Calculated properties

compound, symmetry, functional, result
triclinic NbO2F, P-1, r²SCAN, nearest-neighbour Nb–O distance 1.81 Å; nearest-neighbour Nb–F distance 1.97 Å
monoclinic CaPu4O12, C2/m, r²SCAN, nearest-neighbour Pu–O distance 1.83 Å; nearest-neighbour Ca–O distance 2.43 Å
monoclinic Na3Ti2VSe6, C2/m, r²SCAN, nearest-neighbour Ti–Se distance 2.56 Å; nearest-neighbour V–Se distance 2.63 Å; nearest-neighbour Na–Se distance 2.89 Å
monoclinic KPbSnCl5, C2/c, r²SCAN+rVV10, nearest-neighbour Sn–Cl distance 2.58 Å; nearest-neighbour Pb–Cl distance 2.85 Å; nearest-neighbour K–Cl distance 3.08 Å
tetragonal Ti2TaIr, P42/mmc, r²SCAN, closest Ti–Ti contact distance 2.51 Å; closest Ta–Ta contact distance 2.54 Å; nearest-neighbour Ti–Ir distance 2.81 Å
orthorhombic K4TlPu3O12, Fmmm, r²SCAN, nearest-neighbour Pu–O distance 1.83 Å; nearest-neighbour Tl–O distance 2.51 Å; nearest-neighbour K–O distance 3.00 Å
orthorhombic Mg2Au5Al, Pbam, r²SCAN, nearest-neighbour Au–Al distance 2.65 Å; nearest-neighbour Mg–Au distance 2.81 Å
orthorhombic Y6Co2Bi, Immm, r²SCAN, closest Co–Co contact distance 2.21 Å; nearest-neighbour Y–Co distance 2.73 Å; nearest-neighbour Y–Bi distance 3.15 Å